{"compound": "Zn2HfGeO6", "space_group": "R3", "method": "SevenNet-0 (machine-learned potential)", "VRH shear modulus G [GPa]": 32.52, "VRH Young's modulus [GPa]": 90.81, "maximum phonon frequency at Γ (simulation cell) [cm-1]": 647.0, "formation energy referenced to the R-3 phases of ZnGeO3 and ZnHfO3 [meV/atom]": 27.30, "ν_VRH": 0.396, "longitudinal sound velocity vl (polycrystalline) [km/s]": 5.149}
{"compound": "C1 S2 Se1 Y4", "space_group": "P2/m, no. 10", "method": "MACE-MPA-0 (machine-learned potential)", "VRH shear modulus G [GPa]": 58.80, "VRH Young's modulus [GPa]": 144.9, "ν_VRH": 0.232}
{"compound": "ordered Mg0.25Cd0.625Hg0.125S", "space_group": "Fmm2, no. 42", "method": "PET-MAD-S 1.6 (machine-learned potential)", "VRH shear modulus G [GPa]": 15.95, "VRH Young's modulus [GPa]": 43.91, "maximum phonon frequency at Γ (simulation cell) [cm-1]": 353.9, "formation energy referenced to the P-4m2 phases of MgCd3S4 and MgHg3S4 [meV/atom]": 1.099, "ν_VRH": 0.376, "longitudinal sound velocity vl (polycrystalline) [km/s]": 4.239}
{"compound": "ordered CoSbTe0.25S0.75", "space_group": "P1, no. 1", "method": "MACE-MPA-0 (machine-learned potential)", "VRH shear modulus G [GPa]": 59.27, "VRH Young's modulus [GPa]": 149.3, "maximum phonon frequency at Γ (simulation cell) [cm-1]": 329.5, "formation energy referenced to the P21/c phases of CoSbS and CoSbTe [meV/atom]": 47.51, "ν_VRH": 0.259, "longitudinal sound velocity vl (polycrystalline) [km/s]": 4.989}
{"compound": "SrCa2Cu9", "space_group": "C2/m", "method": "PET-MAD-S 1.6 (machine-learned potential)", "VRH shear modulus G [GPa]": 26.83, "VRH Young's modulus [GPa]": 71.49, "ν_VRH": 0.332, "longitudinal sound velocity vl (polycrystalline) [km/s]": 4.115, "shear sound speed (polycrystalline) [km/s]": 2.063, "Debye temperature from elastic wave velocities [K]": 272.1}
{"compound": "YZn3N3", "space_group": "P63/mmc", "method": "GGA-PBEsol", "VRH shear modulus G [GPa]": 87.64, "VRH Young's modulus [GPa]": 221.6, "stiffness matrix element C11 [GPa]": 297.6, "stiffness matrix element C12 [GPa]": 113.0}
{"compound": "Cu1 S1 Te1 Y1", "space_group": "P21/c, no. 14", "method": "r²SCAN", "VRH shear modulus G [GPa]": 29.01, "VRH Young's modulus [GPa]": 75.92, "ν_VRH": 0.309, "longitudinal sound velocity vl (polycrystalline) [km/s]": 4.193, "shear sound speed (polycrystalline) [km/s]": 2.206, "Debye temperature from elastic wave velocities [K]": 263.2}
{"compound": "ordered Hg0.4Zn0.6Te", "space_group": "I-4m2, no. 119", "method": "GGA-PBEsol", "VRH shear modulus G [GPa]": 19.02, "VRH Young's modulus [GPa]": 50.23, "stiffness matrix element C11 [GPa]": 76.37, "stiffness matrix element C12 [GPa]": 24.25, "stiffness matrix element C13 [GPa]": 38.87}
{"compound": "Hf1 Pd2 Si8 W1 Zr4", "space_group": "Cm, no. 8", "method": "SevenNet-0 (machine-learned potential)", "remark": "doubtful: it relaxed to a cell whose proportions differ from the given one's by over 8%", "VRH shear modulus G [GPa]": 37.62, "VRH Young's modulus [GPa]": 104.0, "maximum phonon frequency at Γ (simulation cell) [cm-1]": 382.9, "ν_VRH": 0.382, "longitudinal sound velocity vl (polycrystalline) [km/s]": 5.156, "shear sound speed (polycrystalline) [km/s]": 2.256}
{"compound": "chalcopyrite AGS", "space_group": "I-42d, no. 122", "method": "GGA-PBEsol", "VRH shear modulus G [GPa]": 21.90, "VRH Young's modulus [GPa]": 59.69, "stiffness matrix element C11 [GPa]": 94.23, "stiffness matrix element C12 [GPa]": 65.17, "stiffness matrix element C13 [GPa]": 62.70, "stiffness matrix element C33 [GPa]": 85.57, "experiment": "shear modulus 19 GPa, Young's modulus 52 GPa, C11 87.9 GPa (tetragonal, single crystal, 298 K), C12 58.4 GPa (tetragonal, single crystal, 298 K), C13 59.2 GPa (tetragonal, single crystal, 298 K), C33 75.8 GPa (tetragonal, single crystal, 298 K)"}
{"compound": "Hf2 Sn2 Ta1 W3", "space_group": "Cm, no. 8", "method": "PET-OMat-S (machine-learned potential)", "VRH shear modulus G [GPa]": 56.14, "VRH Young's modulus [GPa]": 151.1, "maximum phonon frequency at Γ (simulation cell) [cm-1]": 218.5, "formation energy referenced to the P21/m phases of HfW2Sn and HfTa2Sn [meV/atom]": -18.79, "ν_VRH": 0.346, "longitudinal sound velocity vl (polycrystalline) [km/s]": 4.082}
{"compound": "C1 Sc2 Sn2 Y2", "space_group": "I4/mmm, no. 139", "method": "MACE-MPA-0 (machine-learned potential)", "VRH shear modulus G [GPa]": 53.48, "VRH Young's modulus [GPa]": 130.3, "stiffness matrix element C11 [GPa]": 162.2, "stiffness matrix element C12 [GPa]": 45.81, "stiffness matrix element C13 [GPa]": 34.70, "stiffness matrix element C33 [GPa]": 142.2}
{"compound": "Ti3Co3Pt2Al2", "space_group": "C2/m", "method": "PET-OMat-S (machine-learned potential)", "VRH shear modulus G [GPa]": 59.71, "VRH Young's modulus [GPa]": 159.6, "ν_VRH": 0.336, "longitudinal sound velocity vl (polycrystalline) [km/s]": 5.154, "shear sound speed (polycrystalline) [km/s]": 2.559, "Debye temperature from elastic wave velocities [K]": 355.4}
{"compound": "Au1 Pd2 Zn1", "space_group": "P4/mmm, no. 123", "method": "SevenNet-l3i5 (machine-learned potential)", "VRH shear modulus G [GPa]": 41.83, "VRH Young's modulus [GPa]": 114.7, "stiffness matrix element C11 [GPa]": 184.6, "stiffness matrix element C12 [GPa]": 116.4, "stiffness matrix element C13 [GPa]": 137.1, "stiffness matrix element C33 [GPa]": 182.2}
{"compound": "Ca1 Nb1 O3", "space_group": "R3c, no. 161", "method": "MACE-MPA-0 (machine-learned potential)", "VRH shear modulus G [GPa]": 65.85, "VRH Young's modulus [GPa]": 175.5, "stiffness matrix element C11 [GPa]": 281.9, "stiffness matrix element C12 [GPa]": 146.6, "stiffness matrix element C13 [GPa]": 135.6, "stiffness matrix element C33 [GPa]": 200.7}
{"compound": "Na2LaSbTe4", "space_group": "P2/m", "method": "HSE06", "VRH shear modulus G [GPa]": 16.52, "VRH Young's modulus [GPa]": 41.63, "ν_VRH": 0.260, "longitudinal sound velocity vl (polycrystalline) [km/s]": 3.162, "shear sound speed (polycrystalline) [km/s]": 1.800, "Debye temperature from elastic wave velocities [K]": 185.2}
{"compound": "O2 Sr1 Tl2", "space_group": "R-3m, no. 166", "method": "SevenNet-0+D3(BJ) (machine-learned potential)", "VRH shear modulus G [GPa]": 11.94, "VRH Young's modulus [GPa]": 32.32, "ν_VRH": 0.353}
{"compound": "ordered Cd0.25Hg0.75S0.5Se0.5", "space_group": "Amm2, no. 38", "method": "Stillinger-Weber (force field)", "VRH shear modulus G [GPa]": 24.55, "VRH Young's modulus [GPa]": 64.64, "maximum phonon frequency at Γ (simulation cell) [cm-1]": 346.6, "ν_VRH": 0.317, "longitudinal sound velocity vl (polycrystalline) [km/s]": 3.532, "shear sound speed (polycrystalline) [km/s]": 1.829}
{"compound": "Al3 Mo1 Sc4", "space_group": "I4/mmm, no. 139", "method": "PET-MAD-S 1.6 (machine-learned potential)", "VRH shear modulus G [GPa]": 53.34, "VRH Young's modulus [GPa]": 132.9, "stiffness matrix element C11 [GPa]": 173.7, "stiffness matrix element C12 [GPa]": 17.64, "stiffness matrix element C13 [GPa]": 67.51, "stiffness matrix element C33 [GPa]": 132.8}
{"compound": "thallium antimony telluride (TlSbTe2)", "space_group": "C2/m, no. 12", "method": "SevenNet-l3i5 (machine-learned potential)", "VRH shear modulus G [GPa]": 12.05, "VRH Young's modulus [GPa]": 31.61, "stiffness matrix element C11 [GPa]": 49.81, "stiffness matrix element C12 [GPa]": 19.18, "stiffness matrix element C13 [GPa]": 22.03, "stiffness matrix element C33 [GPa]": 31.48}
{"compound": "Ni3 Pt5", "space_group": "P4/mmm, no. 123", "method": "PET-OMat-S (machine-learned potential)", "VRH shear modulus G [GPa]": 79.04, "VRH Young's modulus [GPa]": 211.8, "stiffness matrix element C11 [GPa]": 354.6, "stiffness matrix element C12 [GPa]": 149.7, "stiffness matrix element C13 [GPa]": 181.4, "stiffness matrix element C33 [GPa]": 260.6}
{"compound": "Bi1 P1 Sc2", "space_group": "R3m, no. 160", "method": "PET-OMAD-S (machine-learned potential)", "VRH shear modulus G [GPa]": 33.34, "VRH Young's modulus [GPa]": 87.57, "stiffness matrix element C11 [GPa]": 107.6, "stiffness matrix element C12 [GPa]": 56.95, "stiffness matrix element C13 [GPa]": 61.34, "stiffness matrix element C33 [GPa]": 134.8}
{"compound": "Hg4ZnSe2Te3", "space_group": "R3m", "method": "GGA-PBEsol", "VRH shear modulus G [GPa]": 14.50, "VRH Young's modulus [GPa]": 39.34, "stiffness matrix element C11 [GPa]": 66.53, "stiffness matrix element C12 [GPa]": 35.06, "stiffness matrix element C13 [GPa]": 32.22, "stiffness matrix element C33 [GPa]": 78.33}
{"compound": "Ag1 Cu3 Ge2 Se8 Zn2", "space_group": "C2, no. 5", "method": "PET-OMat-S (machine-learned potential)", "VRH shear modulus G [GPa]": 23.62, "VRH Young's modulus [GPa]": 62.20, "maximum phonon frequency at Γ (simulation cell) [cm-1]": 249.3, "formation energy referenced to the I-42m phases of Ag2ZnGeSe4 and Cu2ZnGeSe4 [meV/atom]": 6.691, "ν_VRH": 0.317, "longitudinal sound velocity vl (polycrystalline) [km/s]": 4.049}